Simulation summary

When ordered Cd0.75Zn0.25Se0.75Te0.25 (#8) is calculated with PET-OMAD-S (machine-learned potential), the lowest optical phonon at the zone centre (negative if imaginary) is 28.63 cm⁻¹.

We ran PBEsol on Ti2W2CN (Imm2) and found that its lowest optical phonon at the zone centre (negative if imaginary) is 119.2 cm⁻¹, its electron-phonon coupling constant λ is 0.691 and its electrons' mean free path at 300 K is 2.555 nm.

We ran r2SCAN on FeB-type MnB (#62) and found that its lowest optical phonon at the zone centre (negative if imaginary) is 252.2 cm⁻¹.

We ran PBEsol on Ga4 Hg1 Sb4 Te1 (#160) (uniaxially strained by -1% along [11-20]) and found that its lowest optical phonon at the zone centre (negative if imaginary) is 20.56 cm⁻¹.

We ran HSE06 on B19 TiPd (#51) (ε_biax = -1.2% in the (100) plane) and found that its lowest optical phonon at the zone centre (negative if imaginary) is 81.76 cm⁻¹.

When H2 I1 K1 (#59) is calculated with rVV10, the lowest optical phonon at the zone centre (negative if imaginary) is -208.6 cm⁻¹.

When ordered Cd0.5Zn0.5S (#31) is calculated with PBEsol, the lowest optical phonon at the zone centre (negative if imaginary) is 48.23 cm⁻¹.

When KZrF5 (Immm) is calculated with PBEsol, the lowest optical phonon at the zone centre (negative if imaginary) is 31.18 cm⁻¹, the mean electronic relative permittivity is 1.940 and the long-wavelength refractive index (mean over directions) is 1.393.

We ran PBEsol on ordered Hg0.25Zn0.75Se0.5Te0.5 (#8) and found that its lowest optical phonon at the zone centre (negative if imaginary) is 26.22 cm⁻¹.

We ran EAM (force field) on Ti3Mo2Pt (P4/mmm) (at 2 GPa) and found that its lowest optical phonon at the zone centre (negative if imaginary) is 94.41 cm⁻¹.

When Bi4 O7 (#2) (ε_biax = +1.5% in the (100) plane) is calculated with r2SCAN, the lowest optical phonon at the zone centre (negative if imaginary) is 45.81 cm⁻¹, the mean electronic relative permittivity is 6.013 and the long-wavelength refractive index (mean over directions) is 2.452.

We ran SG4 on B2 Ba1 Ir3 (#191) and found that its lowest optical phonon at the zone centre (negative if imaginary) is 94.17 cm⁻¹.

We ran MACE-MPA-0+D3(BJ) (machine-learned potential) on Cu2MgIn2Se5 (Cm) and found that its lowest optical phonon at the zone centre (negative if imaginary) is 34.59 cm⁻¹.

We ran PET-OMat-S (machine-learned potential) on YAu4In (Cmmm) and found that its lowest optical phonon at the zone centre (negative if imaginary) is 34.81 cm⁻¹.

When Ag2 Al1 Ti1 (#225) is calculated with EAM (force field), the lowest optical phonon at the zone centre (negative if imaginary) is 115.8 cm⁻¹.

When Bi1 In1 O2 (#194) (ε_biax = -3.6% in the (11-20) plane) is calculated with BEEF-vdW, the lowest optical phonon at the zone centre (negative if imaginary) is 27.86 cm⁻¹.